Q: What does r2SCAN give for Ba2Au7Sn (P-4m2)?
A: The L* value is 80, the a* coordinate in CIELAB color space is -2, the b* value is 11 and the CIELAB chroma C* is 11.

Task: estimate the r2SCAN result for Ta5Ru4Rh (P4/mmm).
Answer: plasma energy 5.00 eV, rms band velocity at the Fermi level 4.43 ×10⁵ m/s, resistivity–mean free path product (ρλ) 9.59 ×10⁻¹⁶ Ω m², minimum plasma frequency 4.13 eV, ωp,max 5.38 eV and resistivity–mean free path product along the best axis 8.69 ×10⁻¹⁶ Ω m²

Q: What does r2SCAN+U give for Sr3Ni2O6 (I4/mmm) (remark: metallic, and in good metals electrons carry most of the heat)?
A: The B/G is 1.85, the longitudinal elastic wave velocity (vl) is 6.01 km s⁻¹, the transverse speed of sound is 3.37 km s⁻¹, the Debye velocity is 3.75 km s⁻¹, the Debye temperature TD is 472 K and the minimum phonon thermal conductivity is 1.3 W/mK.

Q: What does r2SCAN give for ThTeO5 (C2/c)?
A: The average volume per atom is 14.8 A^3/atom.